crystal & system & functional & isotropic hyperfine parameter a for ¹¹B [MHz] & A$_{dip}$(¹¹B) (A∥ = A$_{iso}$ + 2A_dip) [MHz] & ¹¹B quadrupolar coupling constant C$_{Q}$ [MHz] & Voronoi spin population of the atom [electrons] \\
\hline
hexagonal BN & Si$_{B}$–Si$_{B}$, at the measured lattice, charge +1, spin 1/2, about C1 symmetry, nucleus: B with 3 N at 1.43 to 1.46 Å, 2.63 Å from the atom with the most spin & DD-PBE0 on HSE06 geometries & -1.59 & 0.58 & 3.70 & 0.005 \\